Simulation summary

- Ga3AsP2O12 [C2]: GGA-PBEsol volume 13 Å³ per atom
- LuTaO4 [P2/c]: HSE06@PBE calculated band gap 6.3 eV
- orthorhombic SrTiO3 [Amm2, No. 38], +0.8% strain applied along the [100] axis: HSE (remark: doubtful: the cell may not be fully relaxed) calculated smallest direct gap 3.773 eV [observed: unstrained SrTiO3 (cubic perovskite): smallest direct gap 3.75 eV (Γ-Γ)]
- cubic In2O [Pn-3m, No. 224]: vdW-DF volume 27 Å³ per atom
- rhombohedral Y3GaO6 [R3, No. 146]: r²SCAN (remark: doubtful) hole mass (harmonic mean over directions) 2.748 m_e
- orthorhombic CrGaF5 [Immm, No. 71]: GGA-PBEsol longest distance from Ga to its first shell of neighbours 1.905 Å
- V4S3Se2Te3 [P3m1], on the lattice of Mo4S3Se2Te3: PBE+D3(BJ) mean distance to the nearest neighbour 2.502 Å, mean distance from the V site to its 6 nearest neighbours 2.518 Å
- SnSiC2 [R3m]: PBE0@PBE calculated smallest direct gap 3.751 eV
- InGaSeTe [R3m], -3% biaxial strain in the (0001) plane: r²SCAN+D3(BJ) calculated smallest direct gap 0.440 eV
- trigonal WS2 [P-3m1, No. 164]: rSCAN (remark: doubtful: it includes the strain energy of another functional's geometry) energy relative to the trigonal prismatic (2H) structure 322.2 meV/atom
- trigonal Ga2AlAs3 [P3m1, No. 156], -0.8% equibiaxial strain in (10-10): GFN1-xTB (tight binding) volume 23 Å³ per atom
- monoclinic ordered Si0.25Ge0.75O2 [C2, No. 5]: r²SCAN mean electron effective mass 0.49 electron masses